DFT results

HSE06-D3(BJ)//r²SCAN+rVV10 run on α-cristobalite SiO2(101) terminated by 4.9 non-geminal single silanol groups per nm², reaction O-HfCl3* + H2S → O-HfCl2(SH)* + HCl (co-reactant's ligand exchange; following O-H* + HfCl4 → O-HfCl3* + HCl; the grafted Hf is bonded to one O and one OH of the surface), 1.63 nm² simulation cell (remark: not checked against measurements) finished: adsorption energy of the reactant before it reacts (negative values mean binding) = -0.53 eV, reaction energy from separated reactants to separated products = 0.59 eV, best-site reaction energy including product desorption, from separated reactants to separated products (best of the sites found) = 0.56 eV, reaction energy from separated reactants to adsorbed products, before desorption = 0.38 eV, E_des of the gaseous product = 0.21 eV
HSE06-D3(BJ)//r²SCAN+rVV10 with a ωB97M-V cluster correction run on Si(110), with one H on each top Si atom, etch step (*Si)(*SiH)2SiF + HF(g) → (*Si)(*SiH)SiF2 + *SiH2 (HF breaking the Si-Si chain bond), 1.25 nm² cell (remark: not checked against measurements) finished: ΔE_ads prior to reaction (< 0 when bound) = -0.27 eV, product energy relative to the separated reactants = -0.43 eV
ωB97M-V//r²SCAN+rVV10 run on Si0.5Ge0.5(100)-(2×1) slab with every dimer atom bonded to a single Cl, etch step (*Ge)(*GeCl)(*Si)SiCl + HCl(g) → (*Ge)(*GeCl)SiCl2 + *SiH (HCl breaking the Si-Si back bond), in-plane supercell area: 1.22 nm2 (remark: not checked against measurements; one random arrangement of the alloy) finished: ΔE_ads before reaction (negative if bound) = -0.16 eV, reaction energy relative to the separated reactants = -0.20 eV
rev-vdW-DF2//r²SCAN+rVV10 run on β-phase Si3N4 (0001) surface functionalized with NH2 at 6.0 groups/nm² and NH at 6.0 groups/nm², etch step (*N)2(*NH)SiH + H2O(g) → (*N)2SiH(OH)···*NH2 (H2O adding across the Si-N back bond (to *NH)), lateral cell size: 1.50 nm² (remark: not checked against measurements) finished: ΔE_ads prior to reaction (< 0 when bound) = -0.39 eV, product energy relative to the separated reactants = 0.47 eV
ωB97M-V//r²SCAN+rVV10 run on bare a-HfO2, etch step *Hf + *OH + HBr(g) → *Hf-Br + H2O(g) (HBr turning OH into H2O; once the site has reacted with 1 HBr), in-plane supercell area: 1.19 nm2 (remark: not checked against measurements; one patch of a glass that a learned potential made) finished: ΔE_ads before reaction (negative if bound) = -0.68 eV, reaction energy from the separated reactants to the separated products = 0.86 eV, energy of the separated products relative to the separated reactants, at the most favourable site found = 0.40 eV, reaction energy from the separated reactants to the adsorbed products, before desorption = 0.07 eV
HSE06-D3(BJ)//r²SCAN+rVV10 run on otherwise H-covered 4H-SiC(11-20), reaction H(g) + Cl* → HCl(g) (abstraction by a radical) at a surface Si atom, a neighbouring C bears H, 1.07 nm² cell (remark: not checked against measurements) finished: adsorption energy of the reactant before it reacts (negative values mean binding) = -0.02 eV, reaction energy from separated reactants to separated products = 0.40 eV, reaction energy from separated reactants to adsorbed products, before desorption = 0.21 eV, E_des of the gaseous product = 0.19 eV